DFT results

r²SCAN+rVV10 and r²SCAN gives C2H6KN4O4P [Fdd2] a ν of the strongest IR band of 3274 cm⁻¹, an absolute infrared intensity of the most intense band of 2149 km/mol, a total infrared intensity of 13702 km/mol and a highest infrared-active longitudinal optical mode frequency of 3572 cm⁻¹.